{"compound": "tetragonal Mn₂FePtNi₂", "space_group": "P4mm", "system": "(110) surface plane, film thickness 5.8 Å", "method": "GGA-PBEsol", "net magnetization [μ_B/atom]": 2.0}